{"compound": "interstitial Al in amorphous AlN", "system": "net charge +1, Fermi energy at midgap, cell average over ground-state sites", "method": "DD-PBE0 on r²SCAN geometries", "remark": "not checked against measurements; a learned potential made the glass; an electronic state is unsure", "insertion energy relative to an isolated Al atom [eV]": -3.63}
{"compound": "the gas-phase dissociative electron attachment e⁻ + MoCl2(CO)2 → MoCl2(CO)⁻ + CO", "method": "PBE0-D3(BJ)//ωB97X-D3(BJ)", "remark": "not checked against measurements", "thermochemical threshold Eth(0 K) [eV]": -0.53}
{"compound": "Li2RhIn", "space_group": "F-43m", "system": "r2SCAN lattice parameters and atomic positions", "method": "r²SCAN with spin–orbit coupling", "ballistic conductance per unit area across the (001) plane [×10¹⁵ S/m²]": 0.722, "ballistic conductance per unit area across the (110) plane [×10¹⁵ S/m²]": 0.680, "ballistic conductance per unit area across the (111) plane [×10¹⁵ S/m²]": 0.684}
{"compound": "AuMe3(PMe3) adsorbed on α-cristobalite SiO2(101) with 4.9 single silanols per nm²", "system": "coverage 0.61 per nm², intact", "method": "ωB97M-V//r²SCAN+rVV10", "remark": "the same calculation in r2SCAN+rVV10 missed its lab check", "adsorption energy E_ads (negative = exothermic) [eV]": -1.02}
{"compound": "monoclinic HfO2", "space_group": "P21/c", "system": "H–H complex (H_i–H_i), net spin moment: 1 μB for charge -1, 0 μB for charge -2, metastable defect configuration for charge -1", "method": "HSE", "remark": "one charge is never the lowest (negative U); it has rearranged away from the named sites; the pair isn't bound at some charges; such energies were too low in their lab check", "vertical PL energy, conduction band electron captured by the defect at q = -1 [eV]": 0.90, "vertical photoionization energy for electron emission from charge state -2 [eV]": 4.45}
{"compound": "an isolated pair of neutral Mn and Ba atoms", "system": "lowest electronic state found, classical scattering by the repulsive part of the potential, by centre-of-mass energy", "method": "scalar-relativistic PBE0", "remark": "not checked against measurements", "momentum transfer cross-section σmt at a collision energy of 100 eV [Å²]": 4.32, "momentum transfer cross-section σmt at a collision energy of 300 eV [Å²]": 2.74, "momentum transfer cross-section σmt at a collision energy of 1000 eV [Å²]": 1.50, "momentum transfer cross-section σmt at a collision energy of 3000 eV [Å²]": 0.793}
{"compound": "Zn(C2H5)2 + CH3OH → Zn(C2H5)(CH3O) + C2H6 (gas-phase protonolysis)", "method": "transition-state theory with Eckart tunneling on PW6B95-D3(BJ)//ωB97X-D3(BJ)", "remark": "the same calculation in ωB97M-V missed its lab check on rates", "log10(k∞/cm³ molecule⁻¹ s⁻¹) at 100 °C": -22.6, "log10(k∞/cm³ molecule⁻¹ s⁻¹) at 200 °C": -20.9, "log10(k∞/cm³ molecule⁻¹ s⁻¹) at 300 °C": -19.7, "log10(k∞/cm³ molecule⁻¹ s⁻¹) at 400 °C": -18.9}
{"compound": "gaseous WO2Cl⁺", "system": "cation of: chlorodioxotungsten", "method": "ωB97M-V//ωB97X-D3(BJ)", "ground-state multiplicity": 1}
{"compound": "gaseous Ge2⁺", "system": "quartet, cation of: digermanium", "method": "ωB97M-V//ωB97X-D3(BJ)", "remark": "the doublet is spin-contaminated, so the true gap may differ much", "electronic energy of the doublet relative to the quartet [eV]": 0.22}
{"compound": "F_ad on free-standing monolayer PdS2 (pentagonal)", "method": "r²SCAN+rVV10", "lowest-energy charge state for a mid-gap Fermi level [e]": 0.00}
{"compound": "V_O near the a-Al2O3/a-SiO2 interface", "system": "5.2 Å from interface 1 in a-Al2O3, coordinated by 4 Al", "method": "HISS", "remark": "one site in one model; a metastable level in HSE06; the glass itself may hold the carrier; the same calculation in HSE06 missed its lab check", "thermodynamic transition level ε(0/-1) relative to the valence band maximum of amorphous Al2O3 [eV]": 6.14}
{"compound": "gaseous [InH2(NEt2)]2", "method": "PBE0-D3(BJ)", "permanent dipole moment [D]": 0.23, "HOMO eigenvalue [eV]": -6.72, "calculated E_gap (HOMO-LUMO) [eV]": 6.45, "ZPE [kJ mol⁻¹]": 798.9, "standard molar entropy at 298 K [J/(mol K)]": 579, "ω of the strongest IR band (harmonic) [1/cm]": 581}